Relaxed structures from a DFT study of these cases:
- RuO4 adsorbed on W(110), with half a layer of O in threefold hollows (2×1)
- the reaction RuO4 → RuO3* + O* on W(110), with half a layer of O in threefold hollows (2×1)

They can include metastable forms and reference structures, such as a clean host or a free molecule. Learned potentials proposed many of the starting structures, and made any amorphous part.

A slab (O12RuW64), relaxed in r2SCAN+rVV10 with the first 32 atoms held:
77
Lattice="10.9511 0 0 -3.6504 10.3248 0 0 0 25" pbc="T T F"
W 0.913 1.291 6
W 3.65 1.291 6
W 6.388 1.291 6
W 9.126 1.291 6
W 0 3.872 6
W 2.738 3.872 6
W 5.476 3.872 6
W 8.213 3.872 6
W -0.913 6.453 6
W 1.825 6.453 6
W 4.563 6.453 6
W 7.301 6.453 6
W -1.825 9.034 6
W 0.913 9.034 6
W 3.65 9.034 6
W 6.388 9.034 6
W 0 0 8.235
W 2.738 0 8.235
W 5.476 0 8.235
W 8.213 0 8.235
W -0.913 2.581 8.235
W 1.825 2.581 8.235
W 4.563 2.581 8.235
W 7.301 2.581 8.235
W -1.825 5.162 8.235
W 0.913 5.162 8.235
W 3.65 5.162 8.235
W 6.388 5.162 8.235
W -2.738 7.744 8.235
W 0 7.744 8.235
W 2.738 7.744 8.235
W 5.476 7.744 8.235
W 0.904 1.294 10.478
W 3.629 1.283 10.459
W 6.373 1.301 10.494
W 9.106 1.299 10.459
W -0.018 3.89 10.505
W 2.72 3.888 10.466
W 5.471 3.894 10.476
W 8.198 3.887 10.489
W -0.937 6.473 10.507
W 1.805 6.472 10.466
W 4.546 6.47 10.502
W 7.279 6.469 10.463
W -1.84 9.038 10.502
W 0.894 9.046 10.465
W 3.638 9.045 10.503
W 6.379 9.047 10.46
W 4.472 2.643 12.609
W 2.761 0.012 12.75
W 5.425 0.065 12.691
W 10.887 0.148 12.654
W 1.781 2.618 12.702
W 7.291 2.574 12.747
W 9.989 2.623 12.682
W 0.858 5.187 12.697
W 3.479 5.221 12.707
W 6.289 5.156 12.683
W 8.921 5.259 12.728
W -0.002 7.741 12.721
W 5.484 7.714 12.716
W 2.637 7.824 12.676
W 8.122 7.824 12.676
W 4.593 10.306 12.701
O 4.085 8.652 13.85
O 1.372 0.93 13.894
O 6.906 0.897 13.889
O 8.707 3.544 13.909
O 0.433 3.553 13.867
O -0.495 6.111 13.871
O 4.964 6.093 13.882
O -1.418 8.664 13.87
O 5.89 3.45 13.996
O 4.268 1.088 14.057
O 3.28 3.511 14.058
Ru 4.571 2.639 15.407
O 4.646 2.576 17.038

A slab (O12RuW64), relaxed in r2SCAN+rVV10 with the first 32 atoms held:
77
Lattice="10.9511 0 0 -3.6504 10.3248 0 0 0 25" pbc="T T F"
W 0.913 1.291 6
W 3.65 1.291 6
W 6.388 1.291 6
W 9.126 1.291 6
W 0 3.872 6
W 2.738 3.872 6
W 5.476 3.872 6
W 8.213 3.872 6
W -0.913 6.453 6
W 1.825 6.453 6
W 4.563 6.453 6
W 7.301 6.453 6
W -1.825 9.034 6
W 0.913 9.034 6
W 3.65 9.034 6
W 6.388 9.034 6
W 0 0 8.235
W 2.738 0 8.235
W 5.476 0 8.235
W 8.213 0 8.235
W -0.913 2.581 8.235
W 1.825 2.581 8.235
W 4.563 2.581 8.235
W 7.301 2.581 8.235
W -1.825 5.162 8.235
W 0.913 5.162 8.235
W 3.65 5.162 8.235
W 6.388 5.162 8.235
W -2.738 7.744 8.235
W 0 7.744 8.235
W 2.738 7.744 8.235
W 5.476 7.744 8.235
W 1.806 6.468 10.443
W 0.914 1.298 10.524
W 3.643 1.292 10.498
W 6.383 1.31 10.509
W 9.124 1.304 10.484
W -0.015 3.878 10.485
W 2.727 3.88 10.497
W 5.467 3.904 10.496
W 8.199 3.888 10.452
W -0.925 6.456 10.488
W 4.547 6.486 10.482
W 7.277 6.472 10.453
W -1.837 9.029 10.465
W 0.902 9.052 10.477
W 3.631 9.06 10.491
W 6.368 9.056 10.457
W 8.097 7.843 12.634
W 10.928 0.036 12.68
W 7.258 2.61 12.683
W 4.499 2.667 12.734
W 9.922 2.675 12.7
W 0.853 5.142 12.66
W 6.376 5.158 12.7
W 9.01 5.202 12.661
W 3.497 5.305 12.69
W -0.011 7.665 12.686
W 5.468 7.728 12.705
W 2.646 7.82 12.655
W -0.908 10.238 12.704
W 8.229 0.01 12.75
W 5.423 0.084 12.77
W 1.874 2.552 12.817
O -0.541 6.051 13.84
O -1.414 8.528 13.845
O 6.881 0.972 13.912
O 9.665 0.975 13.899
O 0.466 3.538 13.879
O 5.956 3.552 13.893
O 3.263 3.794 13.948
O 5.018 6.124 13.86
O 4.062 8.651 13.862
O 1.468 0.846 14.027
O 4.09 0.039 14.292
Ru 3.232 1.672 14.954
O 3.65 2.397 16.379

A slab (O12RuW64), relaxed in r2SCAN+rVV10 with the first 32 atoms held:
77
Lattice="10.9511 0 0 -3.6504 10.3248 0 0 0 25" pbc="T T F"
W 0.913 1.291 6
W 3.65 1.291 6
W 6.388 1.291 6
W 9.126 1.291 6
W 0 3.872 6
W 2.738 3.872 6
W 5.476 3.872 6
W 8.213 3.872 6
W -0.913 6.453 6
W 1.825 6.453 6
W 4.563 6.453 6
W 7.301 6.453 6
W -1.825 9.034 6
W 0.913 9.034 6
W 3.65 9.034 6
W 6.388 9.034 6
W 0 0 8.235
W 2.738 0 8.235
W 5.476 0 8.235
W 8.213 0 8.235
W -0.913 2.581 8.235
W 1.825 2.581 8.235
W 4.563 2.581 8.235
W 7.301 2.581 8.235
W -1.825 5.162 8.235
W 0.913 5.162 8.235
W 3.65 5.162 8.235
W 6.388 5.162 8.235
W -2.738 7.744 8.235
W 0 7.744 8.235
W 2.738 7.744 8.235
W 5.476 7.744 8.235
W 0.896 1.312 10.504
W 3.631 1.306 10.46
W 6.363 1.309 10.496
W 9.107 1.316 10.474
W -0.016 3.884 10.512
W 2.715 3.894 10.465
W 5.458 3.885 10.5
W 8.193 3.889 10.457
W -0.924 6.459 10.486
W 1.807 6.463 10.464
W 4.551 6.452 10.476
W 7.285 6.466 10.461
W -1.838 9.042 10.502
W 0.9 9.045 10.479
W 3.633 9.041 10.488
W 6.368 9.044 10.475
W 2.673 0.019 12.681
W 5.328 0.098 12.708
W 8.134 0.055 12.683
W 10.841 0.057 12.692
W 1.807 2.558 12.713
W 4.439 2.645 12.671
W 7.248 2.606 12.701
W 9.888 2.656 12.711
W 0.921 5.127 12.722
W 6.392 5.167 12.711
W 9.026 5.248 12.659
W 3.555 5.301 12.666
W 0.025 7.741 12.739
W 2.712 7.815 12.663
W 5.47 7.759 12.699
W 8.174 7.807 12.69
O 5.834 3.527 13.847
O 1.356 0.927 13.894
O 6.801 0.994 13.884
O 0.405 3.495 13.871
O -0.465 6.054 13.869
O 5.03 6.084 13.884
O -1.347 8.685 13.872
O 1.441 8.72 13.904
O 4.229 8.74 14.018
O 6.867 8.659 14.045
O 9.539 0.786 14.102
Ru 5.585 9.545 15.425
O 5.514 9.598 17.047

A slab (O12RuW64), relaxed in r2SCAN+rVV10 with the first 32 atoms held:
77
Lattice="10.9511 0 0 -3.6504 10.3248 0 0 0 25" pbc="T T F"
W 0.913 1.291 6
W 3.65 1.291 6
W 6.388 1.291 6
W 9.126 1.291 6
W 0 3.872 6
W 2.738 3.872 6
W 5.476 3.872 6
W 8.213 3.872 6
W -0.913 6.453 6
W 1.825 6.453 6
W 4.563 6.453 6
W 7.301 6.453 6
W -1.825 9.034 6
W 0.913 9.034 6
W 3.65 9.034 6
W 6.388 9.034 6
W 0 0 8.235
W 2.738 0 8.235
W 5.476 0 8.235
W 8.213 0 8.235
W -0.913 2.581 8.235
W 1.825 2.581 8.235
W 4.563 2.581 8.235
W 7.301 2.581 8.235
W -1.825 5.162 8.235
W 0.913 5.162 8.235
W 3.65 5.162 8.235
W 6.388 5.162 8.235
W -2.738 7.744 8.235
W 0 7.744 8.235
W 2.738 7.744 8.235
W 5.476 7.744 8.235
W 9.089 1.282 10.435
W 1.853 6.452 10.44
W 6.383 9.042 10.435
W 0.879 1.293 10.492
W 3.608 1.324 10.488
W 6.354 1.311 10.497
W 0.004 3.848 10.482
W 5.441 3.896 10.517
W 8.199 3.861 10.465
W -0.903 6.451 10.474
W 4.58 6.469 10.486
W 7.298 6.46 10.468
W -1.84 9.044 10.469
W 0.905 9.056 10.451
W 3.643 9.051 10.481
W 2.709 3.895 10.565
W 10.86 0.01 12.616
W 9.132 5.127 12.575
W 0.05 7.757 12.583
W 2.678 7.846 12.624
W 5.477 7.788 12.642
W 8.218 0 12.693
W 5.377 0.139 12.676
W 7.266 2.55 12.705
W 9.929 2.587 12.726
W 6.408 5.162 12.731
W 8.148 7.766 12.685
W -0.918 10.263 12.668
W 1.732 2.508 12.831
W 4.455 2.641 12.755
W 0.894 5.279 12.79
W 3.623 5.352 12.918
O 1.334 0.721 13.844
O 7.939 6.067 13.84
O -1.275 8.59 13.815
O 4.068 8.693 13.823
O 6.793 0.897 13.87
O 5.955 3.492 13.904
O 5.262 6.29 13.912
O 0.006 2.852 14.22
O 3.125 2.67 14.296
O 0.733 5.445 14.632
O 3.339 5.178 14.79
Ru 1.937 4 15.177
O 1.509 3.426 16.677

A slab (O12RuW64), relaxed in r2SCAN+rVV10 with the first 32 atoms held:
77
Lattice="10.9511 0 0 -3.6504 10.3248 0 0 0 25" pbc="T T F"
W 0.913 1.291 6
W 3.65 1.291 6
W 6.388 1.291 6
W 9.126 1.291 6
W 0 3.872 6
W 2.738 3.872 6
W 5.476 3.872 6
W 8.213 3.872 6
W -0.913 6.453 6
W 1.825 6.453 6
W 4.563 6.453 6
W 7.301 6.453 6
W -1.825 9.034 6
W 0.913 9.034 6
W 3.65 9.034 6
W 6.388 9.034 6
W 0 0 8.235
W 2.738 0 8.235
W 5.476 0 8.235
W 8.213 0 8.235
W -0.913 2.581 8.235
W 1.825 2.581 8.235
W 4.563 2.581 8.235
W 7.301 2.581 8.235
W -1.825 5.162 8.235
W 0.913 5.162 8.235
W 3.65 5.162 8.235
W 6.388 5.162 8.235
W -2.738 7.744 8.235
W 0 7.744 8.235
W 2.738 7.744 8.235
W 5.476 7.744 8.235
W 9.11 1.306 10.447
W 7.278 6.463 10.447
W 0.894 1.297 10.486
W 3.633 1.297 10.462
W 6.383 1.295 10.498
W -0.013 3.873 10.483
W 2.717 3.879 10.491
W 5.46 3.884 10.504
W 8.198 3.882 10.45
W -0.925 6.465 10.494
W 1.812 6.466 10.494
W 4.537 6.475 10.512
W -1.838 9.046 10.491
W 0.904 9.042 10.478
W 3.644 9.047 10.496
W 6.369 9.05 10.452
W 10.853 0.118 12.645
W 9.973 2.697 12.647
W 9.016 5.267 12.643
W 2.737 0.017 12.713
W 5.393 0.074 12.68
W 1.83 2.599 12.747
W 4.513 2.618 12.677
W 7.329 2.557 12.7
W 6.386 5.126 12.7
W 0.845 5.205 12.712
W 3.556 5.186 12.734
W 5.475 7.699 12.692
W -0.067 7.796 12.719
W 8.076 7.83 12.658
W 4.582 10.29 12.692
W 2.593 7.788 12.783
O -1.514 8.714 13.829
O 1.341 0.924 13.861
O 6.834 0.895 13.851
O 0.415 3.529 13.88
O 3.262 3.515 13.94
O 5.969 3.468 13.867
O -0.553 6.121 13.858
O 5.052 6.068 13.884
O 4.183 8.684 13.865
O 2.258 6.09 14.066
Ru 1.881 7.559 15.436
O 0.286 8.036 15.639
O 3.244 7.814 16.352

A slab (O12RuW64), relaxed in r2SCAN+rVV10 with the first 32 atoms held:
77
Lattice="10.9511 0 0 -3.6504 10.3248 0 0 0 25" pbc="T T F"
W 0.913 1.291 6
W 3.65 1.291 6
W 6.388 1.291 6
W 9.126 1.291 6
W 0 3.872 6
W 2.738 3.872 6
W 5.476 3.872 6
W 8.213 3.872 6
W -0.913 6.453 6
W 1.825 6.453 6
W 4.563 6.453 6
W 7.301 6.453 6
W -1.825 9.034 6
W 0.913 9.034 6
W 3.65 9.034 6
W 6.388 9.034 6
W 0 0 8.235
W 2.738 0 8.235
W 5.476 0 8.235
W 8.213 0 8.235
W -0.913 2.581 8.235
W 1.825 2.581 8.235
W 4.563 2.581 8.235
W 7.301 2.581 8.235
W -1.825 5.162 8.235
W 0.913 5.162 8.235
W 3.65 5.162 8.235
W 6.388 5.162 8.235
W -2.738 7.744 8.235
W 0 7.744 8.235
W 2.738 7.744 8.235
W 5.476 7.744 8.235
W 0.899 1.299 10.503
W 3.637 1.301 10.459
W 6.371 1.296 10.495
W 9.103 1.309 10.465
W -0.016 3.879 10.494
W 2.717 3.875 10.465
W 5.47 3.874 10.475
W 8.191 3.882 10.494
W -0.921 6.47 10.49
W 1.807 6.468 10.476
W 4.541 6.472 10.474
W 7.285 6.465 10.473
W -1.842 9.049 10.505
W 0.896 9.047 10.465
W 3.622 9.061 10.491
W 6.368 9.056 10.472
W 3.611 5.193 12.602
W 5.424 7.775 12.616
W 8.214 0.021 12.711
W 5.385 0.069 12.662
W 10.865 0.09 12.681
W 1.845 2.543 12.71
W 7.305 2.594 12.749
W 9.974 2.645 12.682
W 4.494 2.699 12.661
W 0.894 5.142 12.726
W 6.282 5.247 12.704
W 9.07 5.24 12.677
W -0.063 7.746 12.679
W 2.619 7.788 12.728
W 8.056 7.796 12.726
W -0.899 10.296 12.721
O 4.131 8.67 13.849
O 1.337 0.89 13.868
O 6.796 0.908 13.867
O 0.504 3.462 13.879
O 5.902 3.542 13.886
O -0.424 6.125 13.889
O 2.383 6.081 13.88
O -1.42 8.672 13.875
O 8.689 3.603 13.966
O 7.756 6.07 13.998
Ru 8.143 4.906 15.801
O -1.461 4.221 16.501
O 6.769 5.576 16.477

A slab (O8W64), relaxed in r2SCAN+rVV10 with the first 32 atoms held:
72
Lattice="10.9511 0 0 -3.6504 10.3248 0 0 0 25" pbc="T T F"
W 0.913 1.291 6
W 3.65 1.291 6
W 6.388 1.291 6
W 9.126 1.291 6
W 0 3.872 6
W 2.738 3.872 6
W 5.476 3.872 6
W 8.213 3.872 6
W -0.913 6.453 6
W 1.825 6.453 6
W 4.563 6.453 6
W 7.301 6.453 6
W -1.825 9.034 6
W 0.913 9.034 6
W 3.65 9.034 6
W 6.388 9.034 6
W 0 0 8.235
W 2.738 0 8.235
W 5.476 0 8.235
W 8.213 0 8.235
W -0.913 2.581 8.235
W 1.825 2.581 8.235
W 4.563 2.581 8.235
W 7.301 2.581 8.235
W -1.825 5.162 8.235
W 0.913 5.162 8.235
W 3.65 5.162 8.235
W 6.388 5.162 8.235
W -2.738 7.744 8.235
W 0 7.744 8.235
W 2.738 7.744 8.235
W 5.476 7.744 8.235
W 2.717 3.884 10.449
W 0.907 1.297 10.492
W 3.638 1.293 10.459
W 6.377 1.297 10.479
W 9.101 1.301 10.47
W -0.01 3.887 10.517
W 5.462 3.877 10.474
W 8.197 3.882 10.481
W -0.926 6.466 10.502
W 1.81 6.463 10.474
W 4.543 6.469 10.494
W 7.282 6.469 10.465
W -1.831 9.041 10.505
W 0.897 9.042 10.46
W 3.638 9.044 10.503
W 6.375 9.052 10.463
W 4.478 2.652 12.574
W 6.329 5.188 12.623
W 8.225 0.004 12.714
W 5.392 0.091 12.662
W 10.862 0.111 12.667
W 1.833 2.548 12.7
W 7.257 2.63 12.741
W 9.975 2.605 12.678
W 0.929 5.128 12.716
W 3.597 5.188 12.689
W 8.965 5.25 12.717
W 0.018 7.702 12.721
W 2.638 7.828 12.672
W 5.496 7.775 12.709
W 8.137 7.807 12.672
W -0.883 10.285 12.717
O 5.007 6.122 13.842
O 1.361 0.884 13.861
O 6.824 0.94 13.868
O 0.471 3.469 13.858
O 8.699 3.548 13.903
O -0.445 6.07 13.872
O -1.414 8.642 13.863
O 4.06 8.666 13.853

A slab (O12RuW64), relaxed in r2SCAN+rVV10 with the first 32 atoms held:
77
Lattice="10.9511 0 0 -3.6504 10.3248 0 0 0 25" pbc="T T F"
W 0.913 1.291 6
W 3.65 1.291 6
W 6.388 1.291 6
W 9.126 1.291 6
W 0 3.872 6
W 2.738 3.872 6
W 5.476 3.872 6
W 8.213 3.872 6
W -0.913 6.453 6
W 1.825 6.453 6
W 4.563 6.453 6
W 7.301 6.453 6
W -1.825 9.034 6
W 0.913 9.034 6
W 3.65 9.034 6
W 6.388 9.034 6
W 0 0 8.235
W 2.738 0 8.235
W 5.476 0 8.235
W 8.213 0 8.235
W -0.913 2.581 8.235
W 1.825 2.581 8.235
W 4.563 2.581 8.235
W 7.301 2.581 8.235
W -1.825 5.162 8.235
W 0.913 5.162 8.235
W 3.65 5.162 8.235
W 6.388 5.162 8.235
W -2.738 7.744 8.235
W 0 7.744 8.235
W 2.738 7.744 8.235
W 5.476 7.744 8.235
W 7.284 6.471 10.441
W 6.36 9.043 10.433
W 0.929 1.287 10.509
W 3.64 1.292 10.513
W 6.387 1.312 10.485
W 9.115 1.296 10.454
W -0.005 3.872 10.49
W 2.734 3.867 10.5
W 5.485 3.91 10.467
W 8.215 3.887 10.472
W -0.921 6.46 10.487
W 1.808 6.463 10.45
W 4.539 6.484 10.483
W -1.842 9.031 10.49
W 0.887 9.059 10.496
W 3.619 9.062 10.504
W 10.845 0.065 12.639
W 8.1 7.794 12.634
W -0.906 2.595 12.655
W 7.348 2.579 12.734
W 4.632 2.718 12.669
W 0.883 5.121 12.663
W 6.345 5.209 12.656
W 8.967 5.211 12.703
W 3.502 5.283 12.694
W -0.023 7.626 12.69
W 5.463 7.741 12.695
W 2.639 7.8 12.665
W 4.555 10.31 12.708
W 5.388 0.118 12.779
W -0.928 10.196 12.824
W 1.953 2.459 12.915
O 4.019 8.65 13.846
O 1.186 0.749 13.946
O 6.95 0.926 13.941
O 0.512 3.486 13.851
O 8.774 3.549 13.885
O 6.055 3.635 13.873
O 3.309 3.704 13.948
O -0.467 6.021 13.859
O 5.003 6.134 13.856
O -1.46 8.472 13.872
O 0.507 10.168 14.371
Ru 3.703 1.655 14.77
O 3.327 2.298 16.268
